C4H4KN3O5 (P21/c) by r2SCAN+rVV10 → nearest neighbours (O–H) 0.97 Å, nearest neighbours (N–H) 1.07 Å, nearest neighbours (C–O) 1.23 Å, nearest neighbours (N–N) 1.31 Å, nearest neighbours (C–N) 1.34 Å, nearest neighbours (K–O) 2.74 Å
Tl3Mn2ScSe6 (C2/m) by DFT-r2SCAN → states at the Fermi level 0.38 per eV per atom